Calculated properties

Crystal & System & Functional & Remark & Bader charge of the reacting Pt atom at the transition state [e] & Bader charge of the reacting Mo atom at the transition state [e] & Bader charge of the reacting Cl atom at the transition state [e] \\
\hline
clean (111) surface of Pt & reaction MoCl5 → MoCl4* + Cl* (dissociative adsorption), 1.07 nm² simulation cell & r²SCAN+rVV10 & its electronic state is in doubt & -0.22 & 1.71 & -0.39 \\